Simulation summary

r2SCAN+D3(BJ) gives InMg2NaSeS3 (Cm, no. 8) (remark: doubtful: it includes the strain energy of another functional's geometry) a formation energy referenced to the I-42m phases of NaMg2InSe4 and NaMg2InS4 of 1.813 meV atom⁻¹.